Computed values

At the a learned potential, on a structure that the potential relaxed and DFT didn't level, Os2La2KGe2O (space group #129) shows a volume after relaxation with a machine-learning interatomic potential instead of DFT of 22.05 Å3/atom, a formation energy from a machine-learning potential on its own relaxed structure without DFT relaxation of -0.901 eV per atom and an energy relative to competing phases from a machine-learning potential, on a geometry optimized with the potential but not with DFT of 234 meV atom⁻¹. According to a learned potential, on a structure that the potential relaxed and DFT didn't, Hf2B2O7 (space group #92) has a volume after relaxation with a machine-learning interatomic potential instead of DFT of 9.36 Å3/atom, a formation energy from a machine-learning potential on its own relaxed structure without DFT relaxation of -3.256 eV per atom and an energy relative to competing phases from a machine-learning potential, on a geometry optimized with the potential but not with DFT of 121 meV atom⁻¹. At the a learned potential, on a structure that the potential relaxed and DFT didn't level, Sr7Cu24PdO32 (space group Pmm2) shows a volume after relaxation with a machine-learning interatomic potential instead of DFT of 13.14 Å3/atom, a formation energy from a machine-learning potential on its own relaxed structure without DFT relaxation of -1.218 eV per atom and an energy relative to competing phases from a machine-learning potential, on a geometry optimized with the potential but not with DFT of 74 meV atom⁻¹. At the a learned potential, on a structure that the potential relaxed and DFT didn't level, Ni16Ho6Si7 (space group #225) shows a volume after relaxation with a machine-learning interatomic potential instead of DFT of 13.69 Å3/atom, a formation energy from a machine-learning potential on its own relaxed structure without DFT relaxation of -0.694 eV per atom and an energy relative to competing phases from a machine-learning potential, on a geometry optimized with the potential but not with DFT of 11 meV atom⁻¹. According to a learned potential, on a structure that the potential relaxed and DFT didn't, NaGaGeO4 (space group R3) has a volume after relaxation with a machine-learning interatomic potential instead of DFT of 13.98 Å3/atom, a formation energy from a machine-learning potential on its own relaxed structure without DFT relaxation of -2.138 eV per atom and an energy relative to competing phases from a machine-learning potential, on a geometry optimized with the potential but not with DFT of 12 meV atom⁻¹. According to a learned potential, on a structure that the potential relaxed and DFT didn't, BaK2B3CN2 (space group #5) has a volume after relaxation with a machine-learning interatomic potential instead of DFT of 25.30 Å3/atom, a formation energy from a machine-learning potential on its own relaxed structure without DFT relaxation of -0.647 eV per atom and an energy relative to competing phases from a machine-learning potential, on a geometry optimized with the potential but not with DFT of 65 meV atom⁻¹. At the a learned potential, on a structure that the potential relaxed and DFT didn't level, FeWB6 (space group #59) shows a volume after relaxation with a machine-learning interatomic potential instead of DFT of 7.90 Å3/atom, a formation energy from a machine-learning potential on its own relaxed structure without DFT relaxation of -0.087 eV per atom and an energy relative to competing phases from a machine-learning potential, on a geometry optimized with the potential but not with DFT of 107 meV atom⁻¹. At the a learned potential, on a structure that the potential relaxed and DFT didn't level, Ta16AsS3 (space group #99) shows a volume after relaxation with a machine-learning interatomic potential instead of DFT of 17.39 Å3/atom, a formation energy from a machine-learning potential on its own relaxed structure without DFT relaxation of -0.373 eV per atom and an energy relative to competing phases from a machine-learning potential, on a geometry optimized with the potential but not with DFT of 62 meV atom⁻¹. At the a learned potential, on a structure that the potential relaxed and DFT didn't level, Nb2RuO6 (space group #136) shows a volume after relaxation with a machine-learning interatomic potential instead of DFT of 11.32 Å3/atom, a formation energy from a machine-learning potential on its own relaxed structure without DFT relaxation of -2.339 eV per atom and an energy relative to competing phases from a machine-learning potential, on a geometry optimized with the potential but not with DFT of 62 meV atom⁻¹. According to a learned potential, on a structure that the potential relaxed and DFT didn't, Ca15LuYSi7O32 (space group Pm) has a volume after relaxation with a machine-learning interatomic potential instead of DFT of 13.87 Å3/atom, a formation energy from a machine-learning potential on its own relaxed structure without DFT relaxation of -3.450 eV per atom and an energy relative to competing phases from a machine-learning potential, on a geometry optimized with the potential but not with DFT of 46 meV atom⁻¹. According to a learned potential, on a structure that the potential relaxed and DFT didn't, Ti3SiB5 (space group #63) has a volume after relaxation with a machine-learning interatomic potential instead of DFT of 9.29 Å3/atom, a formation energy from a machine-learning potential on its own relaxed structure without DFT relaxation of -0.899 eV per atom and an energy relative to competing phases from a machine-learning potential, on a geometry optimized with the potential but not with DFT of 59 meV atom⁻¹. At the a learned potential, on a structure that the potential relaxed and DFT didn't level, CuBa (space group #63) shows a volume after relaxation with a machine-learning interatomic potential instead of DFT of 31.90 Å3/atom, a formation energy from a machine-learning potential on its own relaxed structure without DFT relaxation of -0.010 eV per atom and an energy relative to competing phases from a machine-learning potential, on a geometry optimized with the potential but not with DFT of 34 meV atom⁻¹. At the a learned potential, on a structure that the potential relaxed and DFT didn't level, Re6PtC3 (space group P-6m2) shows a volume after relaxation with a machine-learning interatomic potential instead of DFT of 11.83 Å3/atom, a formation energy from a machine-learning potential on its own relaxed structure without DFT relaxation of 0.007 eV per atom and an energy relative to competing phases from a machine-learning potential, on a geometry optimized with the potential but not with DFT of 120 meV atom⁻¹. According to a learned potential, on a structure that the potential relaxed and DFT didn't, Sn2PtIrLiGe2 (space group #160) has a volume after relaxation with a machine-learning interatomic potential instead of DFT of 17.36 Å3/atom, a formation energy from a machine-learning potential on its own relaxed structure without DFT relaxation of -0.350 eV per atom and an energy relative to competing phases from a machine-learning potential, on a geometry optimized with the potential but not with DFT of 89 meV atom⁻¹. At the a learned potential, on a structure that the potential relaxed and DFT didn't level, Co4CuS8 (space group #216) shows a volume after relaxation with a machine-learning interatomic potential instead of DFT of 15.57 Å3/atom, a formation energy from a machine-learning potential on its own relaxed structure without DFT relaxation of -0.416 eV per atom and an energy relative to competing phases from a machine-learning potential, on a geometry optimized with the potential but not with DFT of 95 meV atom⁻¹. At the a learned potential, on a structure that the potential relaxed and DFT didn't level, HfZr2Se (space group P42/n) shows a volume after relaxation with a machine-learning interatomic potential instead of DFT of 19.98 Å3/atom, a formation energy from a machine-learning potential on its own relaxed structure without DFT relaxation of -0.739 eV per atom and an energy relative to competing phases from a machine-learning potential, on a geometry optimized with the potential but not with DFT of 73 meV atom⁻¹.